First-principles data

Within hybrid DFT (HSE06), chalcopyrite ZnGeP2 is found to have a theoretical band gap of 1.87 eV. Experimentally, it has a band gap of 2.2 eV (chalcopyrite, 298 K).

RbCaAg2Te4 in I4mm was studied in isotropic Eliashberg theory in PBEsol, where its superconducting temperature by isotropic Eliashberg theory equals 0.0 K.

trigonal radium cadmium arsenide (RaCd2As2) in P-3m1 was studied in r2SCAN+rVV10, where its volume equals 28.3 Å³/atom.

Zr2NCl2 in P-3m1 was studied in DFT (r2SCAN), where its width of the hyperbolic range of photon energy equals 1.22 eV, its chroma C* equals 8, its lightness L* equals 73, its redness a* equals -1, its yellowness b* equals 8 and its least plasma energy over polarisations equals 0.42 eV.

LaIr3Si2 in P6/mmm was studied in DFT (r2SCAN), where its formation energy equals -1.01 eV/atom.

hexagonal CsSb4O6Cl in P6/mmm was studied in rev-vdW-DF2, where its density equals 4.47 g/cm³ and its energy above competing phases equals 69 meV/atom.

tetragonal intermetallic Na2MgIn4 in I4/mmm was studied in DFT (PBEsol), where its phonon-limited resistivity at 300 K along the best direction equals 8.79 μΩ cm, its ratio of the highest to the lowest resistivity by direction equals 4.49, its phonon-limited resistivity at 77 K by Ziman's formula equals 2.56 μΩ cm, its rise of the phonon-limited resistivity with temperature at 300 K equals 0.34 % per K, its Drude lifetime of the electrons at 300 K equals 10.2 fs and its plasma energy in PBEsol equals 6.36 eV.

LaIn3O6 in R-3 was studied in hybrid DFT (HSE06), where its volume equals 15.4 Å³/atom.

Within r2SCAN+rVV10, hexagonal intermetallic KCdSn in P63/mmc is found to have a largest atomic moment of 0.17 μB and a size of the spin polarisation at Fermi level of 19 %.

Within r2SCAN+rVV10, tetragonal bismuth thorium iodide (BiThI) in P4/nmm is found to have a formation energy of -0.61 eV/atom.

tetragonal barium magnesium titanium nitride (BaMg3TiN4) in I41/a was studied in hybrid DFT (HSE06), where its theoretical band gap equals 3.47 eV.

Within hybrid DFT (HSE06), hexagonal potassium zinc phosphide (KZnP) in P63/mmc is found to have a theoretical least direct gap of 1.77 eV.

Within DFT (r2SCAN), trigonal rubidium tungsten rhenium oxide (Rb4WRe2O12) in P-3 is found to have an electronic permittivity of 2.54, a lowest optical vibration at Γ of 12 cm⁻¹ and a highest vibration at Γ, with the longitudinal shift of 1010 cm⁻¹.

Within DFT (r2SCAN), rhombohedral lithium iridium oxide (LiIr2O6) in R3 is found to have a theoretical band gap of 0.00 eV.

tetragonal intermetallic NaLi2Sm2Tl4 in I4/mmm was studied in DFT (r2SCAN), where its formation energy equals -0.34 eV/atom.

cubic BAsO3 in P213 was studied in DFT (r2SCAN), where its net magnetic moment equals 0.00 μB/atom.

Within DFT (PBE), rhombohedral cadmium nickel oxide (CdNiO3) in R-3 is found to have a volume of 11.3 Å³/atom.

Within r2SCAN+rVV10, orthorhombic barium rhodium hydride (BaRhH2) in Cmcm is found to have a formation energy of -0.45 eV/atom.

Ba2AsI in R-3m was studied in r2SCAN+rVV10, where its mean electron effective mass equals 0.44 m_e.

KBeAs in P63/mmc was studied in DFT (PBE), where its theoretical least direct gap equals 1.03 eV.

BiTiBO5 in P21/c was studied in DFT (r2SCAN), where its volume equals 11.3 Å³/atom.

rhombohedral CaLa3ON3 in R3m was studied in at 0 K, r2SCAN+rVV10, where its largest clamped Pockels coefficient r equals 18.21 pm/V, its clamped n³r in the best direction equals 329.8 pm/V and its largest clamped n³r over the permittivity along the field equals 6.53 pm/V.

orthorhombic RbIBr2 in Pnma was studied in r2SCAN+rVV10, where its volume equals 36.1 Å³/atom.

CsCl-type LiAl was studied in DFT (PBEsol), where its volume equals 15.2 Å³/atom.

tetragonal intermetallic RuPdAl2 in P4/mmm was studied in DFT (r2SCAN), where its net magnetic moment equals 0.00 μB/atom.

cubic intermetallic Na6HgCd in Fm-3m was studied in DFT (r2SCAN), where its share of sunlight that a flat surface absorbs equals 18 %, its plasmonic quality −ε1/ε2 at 555 nm equals 2.89, its reflectance at 555 nm equals 82 %, its transmittance of daylight through a film 10 nm thick equals 58 %, its contrast of the reflectance between polarisations at 555 nm equals 0 points and its ratio of the second-greatest to the greatest of the three principal plasma energies equals 1.

Within DFT (r2SCAN), orthorhombic calcium yttrium aluminum oxide (CaYAlO4) in Cmcm is found to have a theoretical least direct gap of 3.89 eV.

Within a learned potential, which relaxed it where DFT didn't, orthorhombic lanthanum lutetium fluoride (LaLuF6) in Amm2 is found to have a volume, as a learned potential alone relaxes it of 12.73 Å³ per atom, a formation energy, as a learned potential alone relaxes it of -4.387 eV per atom and an energy above rivals, as a learned potential alone relaxes it of 72 meV per atom.

cubic potassium thallium fluoride (K3TlF4) in Pm-3m was studied in DFT (LDA), where its electronic permittivity equals 2.77, its lowest optical vibration at Γ equals 16 cm⁻¹, its highest vibration at Γ, with the longitudinal shift equals 315 cm⁻¹ and its width of negative permittivity between 30 and 330 cm⁻¹ equals 177 cm⁻¹.

Within r2SCAN+rVV10, Cd5Te4Cl2 in R3m is found to have a formation energy of -0.71 eV/atom.

orthorhombic lithium calcium silicide (LiCa2Si3) in Fmmm was studied in r2SCAN, from the optical spectrum, where its plasma energy of the free electrons equals 1.86 eV.

Ba2LuSbO6 in Fm-3m was studied in DD-r2SCANH with spin-orbit coupling, where its excess of the least direct gap over the band gap by DD-r2SCANH equals 0.00 eV.